Compound & Space group & System & Method & Result \\
\hline
tetragonal BaNdV2O5 & P4/mmm & - & PET-OMat-S (machine-learned potential) & mean atomic volume 13.8 Å3/atom \\
monoclinic Si3GeC2 & Cc & -2.4% (001) biaxial strain & PBEsol & mean atomic volume 12.7 Å3/atom \\
hexagonal Ni6GeSi2 & P-62m & - & LAK & calculated band-gap energy 0.00 eV \\
tetragonal Pb2CuTeO6 & I4/m & - & HSE06 & largest single-site spin moment (m_max) 0.769 Bohr magnetons \\